Calculated properties

Compound  Symmetry  Functional  Density of states within about 0.2 eV of the Fermi level [states/eV per atom]
Mo₆IrRh  Pm3̄  hybrid DFT (HSE06)  0.800